First-principles data

single Mo adatom on Cu(100) with 0.25 ML Cr substituted into the top layer; transition-state theory on r²SCAN+rVV10 with PBEsol's prefactor (remark: not checked against measurements; functionals disagree on its spin; the added element's arrangement is assumed); rate constant k_hop(25 °C) per path, easiest direction 39000 s⁻¹; rate constant k_hop(100 °C) per path, easiest direction 1.9e+06 s⁻¹; rate constant k_hop(250 °C) per path, easiest direction 1.6e+08 s⁻¹; rate constant k_hop(400 °C) per path, easiest direction 1.8e+09 s⁻¹
zirconium adatom on iridium (111); transition-state theory on r²SCAN+rVV10 (remark: this method missed its lab check on barriers); rate constant k_hop(25 °C) per path, easiest direction 390000 s⁻¹; rate constant k_hop(100 °C) per path, easiest direction 9.1e+06 s⁻¹; rate constant k_hop(250 °C) per path, easiest direction 3.3e+08 s⁻¹; rate constant k_hop(400 °C) per path, easiest direction 2.5e+09 s⁻¹
Ru/Ag(111) (single adatom, 3% biaxial tensile strain); transition-state theory on r²SCAN+rVV10 (remark: not checked against measurements; only a scale, as the barrier is under 3 kT); rate constant k_hop(25 °C) per path, easiest direction 3.7e+11 s⁻¹; rate constant k_hop(100 °C) per path, easiest direction 5.1e+11 s⁻¹; rate constant k_hop(250 °C) per path, easiest direction 7.2e+11 s⁻¹; rate constant k_hop(400 °C) per path, easiest direction 8.7e+11 s⁻¹
single Mg adatom on diamond(111) with one H on each top C atom; transition-state theory on r²SCAN+rVV10 (remark: this method missed its lab check on barriers; a barrier under about 0.01 eV isn't resolved; the prefactor is assumed, and may be tenfold off; only a scale, as the barrier is under 3 kT); rate constant k_hop(25 °C) per path, easiest direction 6.2e+12 s⁻¹; rate constant k_hop(100 °C) per path, easiest direction 7.8e+12 s⁻¹; rate constant k_hop(250 °C) per path, easiest direction 1.1e+13 s⁻¹; rate constant k_hop(400 °C) per path, easiest direction 1.4e+13 s⁻¹
a single Pb adatom on monolayer h-BN; transition-state theory on rev-vdW-DF2 with r²SCAN+rVV10's prefactor (remark: the same calculation in r2SCAN+rVV10 missed its lab check on barriers; the search for paths was incomplete; a saddle lies slightly off the traced path; only a scale, as the barrier is under 3 kT); rate constant k_hop(400 °C) per path, easiest direction 9.8e+10 s⁻¹
germanium adatom on osmium (0001); transition-state theory on RPBE with r²SCAN+rVV10's prefactor (remark: the same calculation in r2SCAN+rVV10 missed its lab check on barriers); rate constant k_hop(25 °C) per path, easiest direction 5.6e+08 s⁻¹; rate constant k_hop(100 °C) per path, easiest direction 3.2e+09 s⁻¹; rate constant k_hop(250 °C) per path, easiest direction 2.3e+10 s⁻¹; rate constant k_hop(400 °C) per path, easiest direction 6.7e+10 s⁻¹
single H adatom supported on a MoTe2 monolayer sheet; transition-state theory on r²SCAN+rVV10 (remark: this method missed its lab check on barriers; the program warned about an electronic state; may depend on the cell and k-mesh); rate constant k_hop(25 °C) per path, easiest direction 1.7e-05 s⁻¹; rate constant k_hop(100 °C) per path, easiest direction 0.067 s⁻¹; rate constant k_hop(250 °C) per path, easiest direction 870 s⁻¹; rate constant k_hop(400 °C) per path, easiest direction 170000 s⁻¹
single Fe adatom on uncoated RuAl(110); transition-state theory on RPBE with rev-vdW-DF2's prefactor (remark: the same calculation in r2SCAN+rVV10 missed its lab check on barriers); rate constant k_hop(25 °C) per path, easiest direction 0.72 s⁻¹; rate constant k_hop(100 °C) per path, easiest direction 250 s⁻¹; rate constant k_hop(250 °C) per path, easiest direction 200000 s⁻¹; rate constant k_hop(400 °C) per path, easiest direction 8.2e+06 s⁻¹
lone Mn adatom on 1.5% biaxially compressed Al(111); transition-state theory on PBEsol with r²SCAN+rVV10's prefactor (remark: not checked against measurements; only a scale, as the barrier is under 3 kT); rate constant k_hop(25 °C) per path, easiest direction 5.3e+11 s⁻¹; rate constant k_hop(100 °C) per path, easiest direction 7.2e+11 s⁻¹; rate constant k_hop(250 °C) per path, easiest direction 1e+12 s⁻¹; rate constant k_hop(400 °C) per path, easiest direction 1.2e+12 s⁻¹
single Rh adatom supported on a WS2 monolayer sheet; transition-state theory on r²SCAN+rVV10 (remark: this method missed its lab check on barriers); rate constant k_hop(25 °C) per path, easiest direction 0.65 s⁻¹; rate constant k_hop(100 °C) per path, easiest direction 260 s⁻¹; rate constant k_hop(250 °C) per path, easiest direction 250000 s⁻¹; rate constant k_hop(400 °C) per path, easiest direction 1.1e+07 s⁻¹
single Ti adatom supported on a WSe2 monolayer sheet; transition-state theory on PBEsol with r²SCAN+rVV10's prefactor (remark: the same calculation in r2SCAN+rVV10 missed its lab check on barriers; a closer site of lower spin may have been missed); rate constant k_hop(25 °C) per path, easiest direction 4400 s⁻¹; rate constant k_hop(100 °C) per path, easiest direction 340000 s⁻¹; rate constant k_hop(250 °C) per path, easiest direction 4.9e+07 s⁻¹; rate constant k_hop(400 °C) per path, easiest direction 7.7e+08 s⁻¹
single Bi adatom supported on a MoSe2 monolayer sheet; transition-state theory on rev-vdW-DF2 with r²SCAN+rVV10's prefactor (remark: the same calculation in r2SCAN+rVV10 missed its lab check on barriers; a closer site of lower spin may have been missed; only a scale, as the barrier is under 3 kT); rate constant k_hop(25 °C) per path, easiest direction 9.7e+10 s⁻¹; rate constant k_hop(100 °C) per path, easiest direction 1.3e+11 s⁻¹; rate constant k_hop(250 °C) per path, easiest direction 1.9e+11 s⁻¹; rate constant k_hop(400 °C) per path, easiest direction 2.4e+11 s⁻¹
iron adatom on palladium (111); transition-state theory on RPBE with PBEsol's prefactor (remark: the same calculation in r2SCAN+rVV10 missed its lab check on barriers; the slab's magnetism may be an artefact); rate constant k_hop(25 °C) per path, easiest direction 1.7e+10 s⁻¹; rate constant k_hop(100 °C) per path, easiest direction 5e+10 s⁻¹
single W adatom on Ru(0001) with 0.25 ML Pt substituted into the top layer; transition-state theory on RPBE with r²SCAN+rVV10's prefactor (remark: not checked against measurements; the added element's arrangement is assumed); rate constant k_hop(25 °C) per path, easiest direction 3e-09 s⁻¹; rate constant k_hop(100 °C) per path, easiest direction 4.7e-05 s⁻¹; rate constant k_hop(250 °C) per path, easiest direction 2.8 s⁻¹; rate constant k_hop(400 °C) per path, easiest direction 1200 s⁻¹
a single Ge adatom on Si(111), with one F on each top Si atom; transition-state theory on rev-vdW-DF2 with r²SCAN+rVV10's prefactor (remark: the same calculation in r2SCAN+rVV10 missed its lab check on barriers; the adatom is metastable, as it's lower once it enters or rearranges the surface; an idealized termination); rate constant k_hop(25 °C) per path, easiest direction 3.2e+09 s⁻¹; rate constant k_hop(100 °C) per path, easiest direction 1.1e+10 s⁻¹; rate constant k_hop(250 °C) per path, easiest direction 4.7e+10 s⁻¹
lone Mn adatom on 3% biaxially compressed Au(111); transition-state theory on RPBE with r²SCAN+rVV10's prefactor (remark: not checked against measurements; the adatom is metastable, as it's lower once it enters or rearranges the surface; only a scale, as the barrier is under 3 kT); rate constant k_hop(25 °C) per path, easiest direction 1e+12 s⁻¹; rate constant k_hop(100 °C) per path, easiest direction 1.2e+12 s⁻¹; rate constant k_hop(250 °C) per path, easiest direction 1.5e+12 s⁻¹; rate constant k_hop(400 °C) per path, easiest direction 1.6e+12 s⁻¹
lead adatom on molybdenum (110); transition-state theory on PBEsol with r²SCAN+rVV10's prefactor (remark: the same calculation in r2SCAN+rVV10 missed its lab check on barriers); rate constant k_hop(25 °C) per path, easiest direction 9.5e+06 s⁻¹; rate constant k_hop(100 °C) per path, easiest direction 1e+08 s⁻¹; rate constant k_hop(250 °C) per path, easiest direction 1.5e+09 s⁻¹; rate constant k_hop(400 °C) per path, easiest direction 6.7e+09 s⁻¹
isolated Nb adatom on a 1T-SnS2 monolayer; transition-state theory on PBEsol with r²SCAN+rVV10's prefactor (remark: the same calculation in r2SCAN+rVV10 missed its lab check on barriers); rate constant k_hop(25 °C) per path, easiest direction 1.7e-05 s⁻¹; rate constant k_hop(100 °C) per path, easiest direction 0.060 s⁻¹; rate constant k_hop(250 °C) per path, easiest direction 650 s⁻¹; rate constant k_hop(400 °C) per path, easiest direction 110000 s⁻¹
one Ga atom adsorbed on bare β-Mo2N-type tetragonal W2N(001); transition-state theory on r²SCAN+rVV10 with rev-vdW-DF2's prefactor (remark: this method missed its lab check on barriers; the slab's magnetism may be an artefact; the surface is metastable, as it has a lower form); rate constant k_hop(25 °C) per path, easiest direction 4.9e-05 s⁻¹; rate constant k_hop(100 °C) per path, easiest direction 0.13 s⁻¹; rate constant k_hop(250 °C) per path, easiest direction 1100 s⁻¹; rate constant k_hop(400 °C) per path, easiest direction 160000 s⁻¹
a single B adatom on Zn(0001); transition-state theory on r²SCAN+rVV10 (remark: this method missed its lab check on barriers; the adatom is metastable, as it's lower once it enters or rearranges the surface; the adatom is partly embedded, or the surface buckles under it; the prefactor is assumed, and may be tenfold off); rate constant k_hop(25 °C) per path, easiest direction 8.4e+07 s⁻¹; rate constant k_hop(100 °C) per path, easiest direction 1e+09 s⁻¹; rate constant k_hop(250 °C) per path, easiest direction 1.8e+10 s⁻¹; rate constant k_hop(400 °C) per path, easiest direction 9.8e+10 s⁻¹
a single C adatom on Rh(110); transition-state theory on r²SCAN+rVV10 with PBEsol's prefactor (remark: this method missed its lab check on barriers; the slab's magnetism may be an artefact); rate constant k_hop(25 °C) per path, easiest direction 0.28 s⁻¹; rate constant k_hop(100 °C) per path, easiest direction 160 s⁻¹; rate constant k_hop(250 °C) per path, easiest direction 230000 s⁻¹; rate constant k_hop(400 °C) per path, easiest direction 1.3e+07 s⁻¹
a single Ir adatom on Pt(111) under 3% of biaxial compression; transition-state theory on r²SCAN+rVV10 (remark: not checked against measurements); rate constant k_hop(25 °C) per path, easiest direction 1.3e+09 s⁻¹; rate constant k_hop(100 °C) per path, easiest direction 5.2e+09 s⁻¹; rate constant k_hop(250 °C) per path, easiest direction 2.5e+10 s⁻¹; rate constant k_hop(400 °C) per path, easiest direction 6.1e+10 s⁻¹
single P adatom on bare CoSi2(111), ending in a Si-Co-Si trilayer; transition-state theory on RPBE (remark: the same calculation in r2SCAN+rVV10 missed its lab check on barriers; the prefactor is assumed, and may be tenfold off); rate constant k_hop(25 °C) per path, easiest direction 920000 s⁻¹; rate constant k_hop(100 °C) per path, easiest direction 2.7e+07 s⁻¹; rate constant k_hop(250 °C) per path, easiest direction 1.4e+09 s⁻¹; rate constant k_hop(400 °C) per path, easiest direction 1.3e+10 s⁻¹
silver adatom on magnesium (0001); transition-state theory on PBEsol with r²SCAN+rVV10's prefactor (remark: the same calculation in r2SCAN+rVV10 missed its lab check on barriers; only a scale, as the barrier is under 3 kT); rate constant k_hop(25 °C) per path, easiest direction 7.4e+11 s⁻¹; rate constant k_hop(100 °C) per path, easiest direction 8.3e+11 s⁻¹; rate constant k_hop(250 °C) per path, easiest direction 9.5e+11 s⁻¹; rate constant k_hop(400 °C) per path, easiest direction 1e+12 s⁻¹
adsorbed B monomer on the clean (001) surface of beta-Mo2N; transition-state theory on rev-vdW-DF2 (remark: the same calculation in r2SCAN+rVV10 missed its lab check on barriers); rate constant k_hop(25 °C) per path, easiest direction 1e-29 s⁻¹; rate constant k_hop(100 °C) per path, easiest direction 3e-21 s⁻¹; rate constant k_hop(250 °C) per path, easiest direction 1.3e-11 s⁻¹; rate constant k_hop(400 °C) per path, easiest direction 3.1e-06 s⁻¹